Computed values

r2SCAN+rVV10//rev-vdW-DF2 predicts that the reaction MoF5(g) + 5/2 HCHO(g) → Mo(s) + 5/2 CO(g) + 5 HF(g) (remark: this method missed its lab check, putting depositions too far uphill) has an electronic reaction energy of 2.00 eV, a reaction free energy with each gas at 1 bar (200 °C) of -0.55 eV, a reaction free energy with each gas at 1 bar (300 °C) of -1.05 eV and a reaction free energy with each gas at 1 bar (400 °C) of -1.56 eV. optB88-vdW//rev-vdW-DF2 predicts that the reaction Ru(EtCp)(dmpd)(g) + chd(g) → Ru(s) + cyclo[C(CHCH3)CHCHCHCH](g) + cyclo[CH2CH2CH2CH2CHCH](g) + 2 CH3CCH(g) + 1/2 C2H4(g) (chd: 1,3-cyclohexadiene, dmpd: 2,4-dimethylpentadienyl) (remark: this method missed its lab check, putting depositions too far uphill) has an electronic reaction energy of 3.53 eV, a reaction free energy with each gas at 1 bar (200 °C) of 1.08 eV, a reaction free energy with each gas at 1 bar (300 °C) of 0.62 eV and a reaction free energy with each gas at 1 bar (400 °C) of 0.16 eV.